Crystal  Space group  Case  Functional  Remark  Result
trigonal Pb2ZnSSe2  #164  -  PET-OMat-S (machine-learned potential)  -  lowest optical phonon at the zone centre (negative if imaginary) -41.28 cm⁻¹
hexagonal Ca3NiAl3Si2  #189  -  MACE-MPA-0 (machine-learned potential)  without LO-TO splitting  highest zone-center phonon 297 cm⁻¹
cubic Sr3CaSO3  #221  -  rSCAN  -  hole mass (harmonic mean over directions) 0.797 m_e
tetragonal MnCuZn6  #123  +2% biaxial (001) strain at constant perpendicular cell length  r²SCAN+rVV10  -  density of states within about 0.2 eV of the Fermi level 0.264 states/eV per atom; spin polarisation near the Fermi level -25.52 %; largest spin moment on one atom 3.732 μB; energy relative to the unstrained cell 7.401 meV/atom; mean in-plane stress, positive in tension 4.171 GPa